Formula & Symmetry & Case & Theory & Result \\
\hline
MgAs$_{2}$O$_{6}$ & No. 136 & in the MgSb$_{2}$O$_{6}$ lattice & DFT-PBEsol & avg. NN distance r$_{NN}$ 1.954 Å; mean distance d$_{avg}$ of the 6 nearest atoms from the As site 1.962 Å \\
CoAg & P3m1 & -1.5% biaxial strain in the (0001) plane, other dimensions held & DFT-PBEsol & avg. NN distance r$_{NN}$ 2.500 Å; d$_{min}$(Ag–first shell) 2.641 Å; maximum distance from Ag to its first-shell neighbors 2.914 Å \\
MnRu$_{2}$Al & No. 139 & -3% (001) biaxial strain, out-of-plane dimension fixed & DFT-PBEsol & avg. NN distance r$_{NN}$ 2.504 Å; d$_{min}$(Al–first shell) 2.504 Å; maximum distance from Al to its first-shell neighbors 2.504 Å \\
Zr2HfO6 & P-3m1 & on the lattice of Zr2TiO6 & DFT-PBE & avg. NN distance r$_{NN}$ 2.157 Å; mean distance d$_{avg}$ of the 8 nearest atoms from the Hf site 2.172 Å \\
HfSiC$_{2}$ & No. 186 & +1.6% (0001) biaxial strain, out-of-plane dimension fixed & DFT-PBE & avg. NN distance r$_{NN}$ 1.997 Å; d$_{min}$(Si–first shell) 1.912 Å; maximum distance from Si to its first-shell neighbors 2.031 Å \\
PdF2 & P42/mnm & on the lattice of CoF2 & DFT-PBEsol & avg. NN distance r$_{NN}$ 1.963 Å; mean distance d$_{avg}$ of the 6 nearest atoms from the Pd site 2.025 Å \\
IrPdGe & P63/mmc & on the lattice of IrNiGe & DFT-PBEsol & avg. NN distance r$_{NN}$ 2.449 Å; mean distance d$_{avg}$ of the 3 nearest atoms from the Pd site 2.326 Å \\
Al$_{2}$NP & No. 160 & +1% [11$\bar{2}$0] uniaxial strain, lateral dimensions fixed & PBE+D3(BJ) & avg. NN distance r$_{NN}$ 2.026 Å; d$_{min}$(Al–first shell) 1.901 Å; maximum distance from Al to its first-shell neighbors 2.068 Å \\